Simulation summary

We ran r²SCAN+rVV10 on 1,2,4-triazole adsorbed on hydroxylated anatase TiO2(001), with 4.7 terminal OH per nm² (associative (non-dissociative) adsorption at 0.78 nm⁻²) (remark: the real surface's reconstruction is left out) and found that its shortest bond from adsorbate N to surface Ti is 2.22 Å, its shortest hydrogen bond (N-H···O, from the adsorbate's H to the acceptor) is 1.80 Å, its largest change in N-H bond length on adsorption is 0.024 Å, its largest change in C-N bond length on adsorption is -0.018 Å and its largest change in N-N bond length on adsorption is 0.003 Å.
When SiMe3(NEt2) adsorbed on TiN(111), with a full layer of O in the places of the next N (coverage 1.08 per nm², intact) is calculated with rev-vdW-DF2 (remark: an idealized termination; a bond of the surface opens), the shortest bond from adsorbate N to surface Ti is 2.16 Å.
We ran optB88-vdW on benzotriazole adsorbed on bare C54-TiSi2(001) (coverage 0.64 per nm², intact) (remark: the thin slab distorts; the surface is metastable, as it has a lower form) and found that its shortest bond from adsorbate N to surface Ti is 2.16 Å.
When NH3 adsorbed on the bare (0001) facet of Ti (associative (non-dissociative) adsorption at 0.84 nm⁻²) is calculated with rev-vdW-DF2 (remark: the program warned about an electronic state), the shortest bond from adsorbate N to surface Ti is 2.20 Å.
When the SiClN(CH3)2 adsorbate on the Si/Ti-terminated Ti5Si3(0001) facet is calculated with rev-vdW-DF2 (remark: the program warned about an electronic state; some starts fell apart, so it may be short-lived), the shortest bond from adsorbate N to surface Ti is 2.25 Å, the shortest bond from adsorbate Si to surface Ti is 2.44 Å, the shortest bond from adsorbate Cl to surface Ti is 2.50 Å, the longest C-N bond length within the adsorbate is 1.49 Å, the N-Si bond length within the adsorbate is 1.85 Å and the Si-Cl bond length within the adsorbate is 2.26 Å.